H₂O at the OH-terminated 4H-SiC(0001) surface, one OH per topmost Si, not dissociated, surface concentration 1.02E14 cm-2 / rev-vdW-DF2//r²SCAN+rVV10 (remark: not checked against measurements; an idealized termination) / adsorbate binding energy E_b (more negative = stronger binding) -0.43 eV
Si(100)-(2×1) with one OH and one H on each dimer (OH all on the same side of the row) and adsorbed SiH₂, not dissociated, surface concentration 0.85E14 cm-2 / RPBE-D3//r²SCAN+rVV10 (remark: not checked against measurements; at best metastable, as a reacted form is lower in r2SCAN+rVV10) / adsorbate binding energy E_b (more negative = stronger binding) -1.29 eV
atomic I adsorbed on α-cristobalite SiO2(101) with 4.9 single silanols per nm², 0.61/nm² coverage / HSE06-D3//r²SCAN+rVV10 (remark: the same calculation in r2SCAN+rVV10 missed its lab check) / adsorbate binding energy E_b (more negative = stronger binding) -0.39 eV / E(adsorbate/surface) − E(surface) − ½E(I2) 0.67 eV
Ru(C6H6)(chd) adsorbed on Ru(0001) precovered with 7.5 H per nm², 1.59 nm² cell, chd: 1,3-cyclohexadiene / RPBE//rev-vdW-DF2 (remark: the same calculation in rev-vdW-DF2 missed its lab check on clean surfaces) / adsorption energy ΔE_ads (exothermic negative) 0.40 eV / change in adsorption energy relative to the clean surface (positive = weaker binding) 0.20 eV
SiF4 adsorbed on chlorinated rutile TiO2(110), with 2.6 terminal Cl and 2.6 bridging Cl per nm², coverage 0.87 per nm², intact / HSE06-D3//r²SCAN+rVV10 (remark: not checked against measurements; depends on the slab's thickness; at best metastable, as a reacted form is lower in r2SCAN+rVV10) / adsorbate binding energy E_b (more negative = stronger binding) -0.69 eV
MoO₂(ads) on Mo(110) / RPBE//rev-vdW-DF2 (remark: the same calculation in rev-vdW-DF2 missed its lab check; some starts fell apart, so it may be short-lived) / adsorption energy ΔE_ads (exothermic negative) -4.81 eV / formation energy w.r.t. Mo(s) + H₂O(g) + H₂(g) -1.23 eV
SiH3N(CH3)2 adsorbed on Ru/Si-terminated CsCl-type RuSi(110) / r²SCAN+rVV10//rev-vdW-DF2 (remark: the same calculation in rev-vdW-DF2 missed its lab check) / adsorption energy ΔE_ads (exothermic negative) -2.32 eV / formation energy with CH₄(g), NH₃(g), SiH₄(g) and H₂(g) as reference species -0.47 eV
CH₃NCH₂(ads) on Ir(111) / optB88-vdW//rev-vdW-DF2 (remark: the same calculation in rev-vdW-DF2 missed its lab check) / adsorption energy ΔE_ads (exothermic negative) -1.90 eV / reaction energy to form it from the gases CH₄, NH₃ and H₂ 1.14 eV
Mo(CO)₆ on Co(0001)-(1×1)-H with H in fcc hollow sites, not dissociated, surface concentration 1.19E14 cm-2 / rev-vdW-DF2 (remark: not checked against measurements) / adsorbate binding energy E_b (more negative = stronger binding) -0.36 eV
MeCHO adsorbed on hydroxylated monoclinic ZrO2(-111), with 4.5 bridging OH per nm², coverage 0.75 per nm², intact / HSE06-D3//r²SCAN+rVV10 (remark: not checked against measurements; a bond of the surface opens) / adsorbate binding energy E_b (more negative = stronger binding) -1.41 eV
atomic H adsorbed on amorphous HfO2 with 6.7 F per nm², 0.84/nm² coverage / HSE06-D3//r²SCAN+rVV10 (remark: not checked against measurements; one small patch, and a learned potential made the glass; the surface is metastable, as it has a lower form) / adsorbate binding energy E_b (more negative = stronger binding) -0.83 eV / E(adsorbate/surface) − E(surface) − ½E(H₂) 1.44 eV
cyclo[C(CH₂CH₃)(SiCl₃)CHCHCHCH] ring adsorbed on Si-terminated IrSi(011) (b < a < c setting) / RPBE//rev-vdW-DF2 (remark: the same calculation in rev-vdW-DF2 missed its lab check) / adsorption energy ΔE_ads (exothermic negative) -0.10 eV / formation energy with CH₄(g), SiH₄(g), HCl(g) and H₂(g) as reference species 6.10 eV
HBr/NiAl(110) adsorption system with a bare substrate, not dissociated, surface concentration 1.08E14 cm-2 / vdW-DF2 (remark: the same calculation in r2SCAN+rVV10 missed its lab check; at best metastable, as a reacted form is lower in r2SCAN+rVV10) / adsorbate binding energy E_b (more negative = stronger binding) -0.24 eV
HN(CH₃)₂ on the Al/Rh-terminated (110) surface of RhAl / RPBE//rev-vdW-DF2 (remark: the same calculation in rev-vdW-DF2 missed its lab check) / adsorption energy ΔE_ads (exothermic negative) -0.36 eV / reaction energy to form it from the gases CH₄, NH₃ and H₂ 1.83 eV
WCl₆/CoSi₂(111) adsorption system, bare substrate with Si-Co-Si trilayer termination, not dissociated, surface concentration 0.91E14 cm-2 / rev-vdW-DF2 (remark: not checked against measurements; at best metastable, as a reacted form is lower in r2SCAN+rVV10) / adsorbate binding energy E_b (more negative = stronger binding) -1.41 eV
atomic O adsorbed on bare diamond(100), with symmetric dimers (2×1), coverage 0.99 per nm² / r²SCAN+rVV10 (remark: this method missed its lab check) / adsorbate binding energy E_b (more negative = stronger binding) -5.20 eV / E(adsorbate/surface) − E(surface) − ½E(O₂) -2.36 eV